the reaction Al(N(CH3)2)2I* → Al(N(CH3)2)I* + N(CH3)2* on Al-terminated D023-ZrAl3(110) was studied in rev-vdW-DF2 (remark: this method missed its lab check), where its activation barrier from the adsorbed reactant equals 0.65 eV and its energy of the transition state relative to the gas-phase reactant equals -2.45 eV.

Within HSE06-D3(BJ)//r2SCAN+rVV10, the etch step COF2(g) → COF (on 1 Al and 1 O) + F (on 1 Al), with the surface's O-Al parted (COF2 breaking its C-F bond) on bare surface of noncrystalline Al₂O₃ (1.11 nm² cell) (remark: not checked against measurements; one patch of a glass that a learned potential made) is found to have a reaction energy (from the separated reactants to the product) of -1.73 eV.

Within rev-vdW-DF2//r2SCAN+rVV10, the etch step SF6(g) → 3 F (each on 1 Hf) + SF3 (near the surface, with no covalent bond to it), where the SF3 is held as a cation (SF6 breaking its S-F bond) on bare monoclinic HfO2(-111) (1.31 nm² cell) (remark: not checked against measurements) is found to have an energy of the same dissociation (from the separated reactants to its lowest product found, which may be bonded otherwise than in the equation) of -1.79 eV.

Within DD-r2SCAN, Si_Hf in zircon-type HfSiO₄ (net spin 1 μB at charge +1 and 0 μB at charge 0) (remark: the same atoms are lower as another defect) is found to have a transition level above valence band (+1/0) of 1.39 eV and a transition level below conduction band (+1/0) of 7.19 eV.

The band of the O-H stretch of OH bonded to Si (one mode per cell) at the reacting site after the step O-H* + Hf(OiPr)4 → O-Hf(OiPr)3* + iPrOH on Q³ α-cristobalite SiO₂(101) surface (4.9 SiOH nm⁻²) (1.6 nm² cell) was studied in rev-vdW-DF2 (remark: such values missed their lab check in r2SCAN+rVV10; the product may have lower forms), where its harmonic wavenumber equals 3672 cm-1.

Within BEEF-vdW on rev-vdW-DF2 geometries, an ordered monolayer of the phosphonic acid C12H11O3P (R-PO(OH)2 → RPO3H* + ½ H2, R = biphenyl-4-yl) on bare (111)-oriented nickel surface (4.81 molecules per nm², 2 per cell) (remark: not checked against measurements; uncertain by about 0.2 μB) is found to have a change in the ferromagnetic slab's spin moment on coating of 0.2 μB per molecule.

An O atom (neighbours Ga at 1.91 Å (which has 5 O), Zn at 2.01 Å (4 O), Zn at 2.03 Å (4 O), Zn at 2.19 Å (5 O)) in low-density a-InGaZnO₄ (ρ = 5.53 g/cm³) (defect-free, quenched sample 5, 1 eV broadening, energy scale calibrated to ZnO's measured peak) was studied in r2SCAN with half a core hole (remark: such values missed their lab check; a learned potential made the glass), where its onset of the O K-edge absorption (where the cross-section reaches 0.25 Mb) equals 532.07 eV, its centroid of the O K-edge absorption (over 528 to 548 eV) equals 538.73 eV, its peak energy of the O K-edge absorption (1st of 5 peaks) equals 534.9 eV, its peak energy of the O K-edge absorption (2nd of 5 peaks) equals 537.0 eV, its peak energy of the O K-edge absorption (3rd of 5 peaks) equals 540.2 eV and its peak energy of the O K-edge absorption (4th of 5 peaks) equals 544.7 eV.

Within ωB97M-V//ωB97X-D3(BJ), the gas-phase abstraction by H from Zr(N(CH₃)₂)4, giving Zr(CH₃NCH₂)(N(CH₃)₂)3 + H₂ is found to have a Eckart tunneling factor at the highest transition state (100 °C) of 2, a Eckart tunneling factor at the highest transition state (200 °C) of 1.5, a Eckart tunneling factor at the highest transition state (300 °C) of 1.4 and a Eckart tunneling factor at the highest transition state (400 °C) of 1.2.

Within DFT-r2SCAN, Pt_C in Ti₂AlC (space group P6₃/mmc, No. 194) is found to have a magnetic moment of Pt of 0 μB, a relaxation volume of 12.1 Å³, a shortest Pt-C distance of 2.41 Å and a shortest Pt-Ti distance of 2.43 Å.

A Ga atom (neighbours O at 1.84, 1.86, 1.94, 2.11 and 2.17 Å; nearest metal Ga at 2.87 Å; 3.05 Å from the defect) at an O vacancy (charge +2; the missing O was bonded to 1 In and 2 Ga; nearest metals In at 2.4 Å, Ga at 2.4 Å, Zn at 2.7 Å, Zn at 2.8 Å and Zn at 3.0 Å) in amorphous multicomponent oxide with In, Ga and Zn cations in a mole ratio of 1:2:1 was studied in DFT-r2SCAN (remark: not checked against measurements; a learned potential made the glass; without the cell's charged background, about 0.2 eV higher per unit of positive charge; with the core hole its sign may differ), where its initial-state Ga 1s binding-energy shift (relative to its element's mean in the defect-free film) equals 0.10 eV and its initial-state Ga 1s binding-energy shift (relative to the same atom without the defect) equals 0.41 eV.

Within HSE06 on r2SCAN geometries, an O atom (bonded to 1 In and 2 Ga; 3.18 Å from the defect) at interstitial H (charge +1; as a hydroxyl; nearest metals Ga at 2.3 Å, In at 2.6 Å, Ga at 2.7 Å, In at 2.9 Å and In at 2.9 Å) in amorphous oxide of In and Ga in the atomic ratio 1:5 (remark: such values missed their lab check; a learned potential made the glass) is found to have a quadrupole coupling C_Q of ¹⁷O of 5.64 MHz.

Within G0W0@ωB97X-D3(BJ)//ωB97X-D3(BJ), gaseous WBr5 (name: tungsten pentabromide) (remark: not checked against measurements) is found to have a binding energy of occupied level 1 (counted from the highest, with levels of like energy grouped) of 8.4 eV, a binding energy of occupied level 2 (counted from the highest, with levels of like energy grouped) of 9.8 eV, a binding energy of occupied level 3 (counted from the highest, with levels of like energy grouped) of 10.1 eV, a binding energy of occupied level 4 (counted from the highest, with levels of like energy grouped) of 10.4 eV, a binding energy of occupied level 5 (counted from the highest, with levels of like energy grouped) of 10.6 eV and a binding energy of occupied level 6 (counted from the highest, with levels of like energy grouped) of 11.1 eV.

Within DFT-r2SCAN, an O atom (bonded to 4 In; 3.00 Å from the defect) at interstitial H (charge -1; as H on metal; nearest metals In at 1.8 Å, In at 3.1 Å, In at 3.4 Å, In at 3.5 Å and In at 3.5 Å) in amorphous multicomponent oxide with In, Ga and Zn cations in a mole ratio of 4:1:1 (remark: such values missed their lab check; a learned potential made the glass; usually not the lowest form at this charge) is found to have a quadrupole coupling C_Q of ¹⁷O of 1.41 MHz and a field-gradient asymmetry η of 0.27.

Within r2SCAN on HSE06 geometries, Cr_Ti in antiferrodistortive SrTiO₃ (charge +1, spin 1/2, about C1 symmetry, nucleus: O with 1 Cr at 1.76 Å, 1 Ti at 2.26 Å and 3 Sr at 2.60 to 2.80 Å, 1.76 Å from the atom with the most spin) (remark: some of the distortion may be the host's own) is found to have a quadrupole coupling eQVzz/h of ¹⁷O of -2.55 MHz and a net spin on the atom (in its Voronoi cell) of -0.074 electrons.

An O atom (bonded to 2 In and 2 Zn; 2.57 Å from the defect) at interstitial H (charge +1; as a hydroxyl; nearest metals Zn at 2.4 Å, In at 2.7 Å, In at 2.7 Å, In at 2.8 Å and Zn at 2.9 Å) in amorphous multicomponent oxide with In, Ga and Zn cations in a mole ratio of 2:1:2 was studied in LAK on r2SCAN geometries (remark: such values missed their lab check; a learned potential made the glass), where its quadrupole coupling C_Q of ¹⁷O equals -2.41 MHz.

Within PBE0-D3(BJ)/SMD//B3LYP-D4, aqueous-phase scission of the silicon–germanium bond in SiF₃-Ge(GeH₃)₃ (a molecular model for SiGe) by the HF₂⁻ ion (3 further explicit waters, etchant at 1 mol/L, associative path) (remark: this method missed its lab check) is found to have a Gibbs energy of the reactant complex relative to the separated reactants (25 °C) of 33.7 kJ/mol, a Gibbs energy of the first intermediate relative to the separated reactants (adduct, 25 °C) of -3.2 kJ/mol, a Gibbs energy of the second transition state relative to the separated reactants (Si-F forms and H transfer, 25 °C) of 19.9 kJ/mol, a Gibbs energy of the second intermediate relative to the separated reactants (adduct, 25 °C) of -1.4 kJ/mol, a Gibbs energy of the third intermediate relative to the separated reactants (with the bond broken and a new group on the center, 25 °C) of -6.2 kJ/mol and a Gibbs energy of the product complex relative to the separated reactants (25 °C) of -96.1 kJ/mol.

A Ga atom (bonded to 3 N at 1.97 to 2.07 Å and 1 Ga at 2.65 Å; 1.9 Å from the defect's centre; 4.5 Å into the GaN from the interface) (the lower in binding energy of 2 such) at an N vacancy (charge -1; 3.4 Å into the GaN from the interface) in a stack of SiO2 on GaN(1-100) was studied in r2SCAN ΔSCF on HSE06 geometries (remark: atoms' shifts narrowly missed their lab check; one small model of the interface), where its core-level Ga 2p binding-energy shift (relative to the same atom without the defect) equals -0.95 eV.

Within HISS, interstitial O near the interface of SiO2 on Si(001) under 1.5% biaxial tension (5.1 Å into the amorphous SiO2 from interface 2, bonded to 1 O + 1 Si at charge 0, bonded to 2 Si at charge -2, Fermi level at the VBM of Si, against O2 molecules) (remark: one site in one model; the defect moves or rebonds away from this site; its depth differs with its charge; not checked against measurements) is found to have a formation energy (charge -1) of 1.60 eV.

Vacancy-mediated migration of Mg in RuTi (space group Pm-3m, No. 221) (on Ru's site, paired with a vacancy of Ru, rich limits set by the pure elements or spontaneous vacancies, ignoring other compounds) was studied in DFT-r2SCAN (remark: this method missed its lab check; an upper bound; diffusion in real samples may be far faster), where its activation energy of diffusion with equilibrium vacancies (Ru-rich) equals 7.12 eV and its activation energy of diffusion with equilibrium vacancies (Ti-rich) equals 5.43 eV.

Migration of the C interstitial in NiSi (space group Pnma, No. 62) was studied in RPBE on rescaled r2SCAN geometries (remark: not checked against measurements; one hop wasn't confirmed by a DFT saddle, so a barrier may be higher; reaching this path from the most stable site may cost more), where its migration barrier for diffusion in three dimensions (without zero-point energy) equals 0.96 eV and its migration barrier for diffusion in three dimensions (with zero-point energy from r2SCAN) equals 0.92 eV.

V_O + Cl near the interface of a-Al₂O₃ on a-SiO₂ (0.6 Å into the amorphous Al2O3 from interface 1) was studied in TASK (remark: one site in one model; a metastable level in HSE06; includes a wider rearrangement of the stack; its depth differs with its charge; the same calculation in HSE06 missed its lab check), where its transition level above valence band of amorphous Al2O3 (+1/0) equals 3.95 eV and its transition level above valence band of amorphous Al2O3 (0/-1) equals 2.84 eV.

Within ωB97X-D3(BJ), the pre-reaction complex of the gas-phase protolysis In(CH₃)Cl₂ + HCl → InCl₃ + CH₄ (singlet) is found to have a In-C distance (bond that the reaction breaks) of 2.11 Å, a In-C Mayer bond order (bond that the reaction breaks) of 1.09, a H-Cl distance (bond that the reaction breaks) of 1.29 Å, a H-Cl Mayer bond order (bond that the reaction breaks) of 0.92, a In-Cl distance (bond that the reaction forms) of 2.82 Å and a In-Cl Mayer bond order (bond that the reaction forms) of 0.27.

the gas-phase dissociation Zr(SiMe3)(OMe)3 → Zr(SiMe3)(OMe)2 + OCH3 was studied in ωB97M-V//ωB97X-D3(BJ) (remark: not checked against measurements), where its bond dissociation energy at 0 K equals 5.16 eV.

Within r2SCAN on HSE06 geometries, the F_O-Mg_Ti complex in rutile (TiO₂) (charge 0, spin 1/2, about C1 symmetry, nucleus: F with 1 Mg at 2.01 Å and 2 Ti at 2.09 to 2.11 Å, part of the defect, 2.6 Å from the atom with the most spin) (remark: this charge is never the stable one; in a test radical the isotropic part was over 25% off the all-electron value) is found to have an isotropic ¹⁹F hyperfine coupling a of -10.8 MHz and an axial ¹⁹F hyperfine coupling b (A∥ = a + 2b) of -1.66 MHz.